Simulation summary

According to harmonic transition-state theory on rev-vdW-DF2, the reaction HCOOH* → CHOH* + O* on Ir(211) precovered with 1.6 (MeCp) per nm² (1.82 nm² cell) (remark: this method missed its lab check on clean surfaces' barriers; any barrier to entering the layer is left out) has a log10 of the reactive uptake coefficient at 300 °C, excluding site blocking by the layer of -0.2.

According to harmonic transition-state theory on rev-vdW-DF2, the reaction Ru(hfac)2(CO)2* → Ru(CF3C(O)CC(CF3)O)(hfac)(CO)2* + H* on Ru(0001) precovered with 3.8 NH per nm² (1.59 nm² cell, hfac: hexafluoroacetylacetonate) (remark: this method missed its lab check on clean surfaces' barriers; any barrier to entering the layer is left out; may be too fast, as any rise to the separated fragments isn't counted) has a log10 of the reactive uptake coefficient at 300 °C, excluding site blocking by the layer of 0.0.